Task: estimate the r2SCAN on r2SCAN+rVV10 geometries result for a surface Mo atom (bonded to H, O and 10 Mo; 1.1 Å below the adsorbate-free surface's top heavy atom) beside the adsorbed product of the step H2O → OH* + H* (H2O dissociates at a bond to H) on Mo(110), with half a layer of O in threefold hollows (2×1) (coverage 0.89 per nm²) (remark: the product may have lower forms).
Answer: ground-state partial charge on Mo from Bader analysis 0.52 e and final-state Bader charge of Mo, including the core-hole charge 0.07 e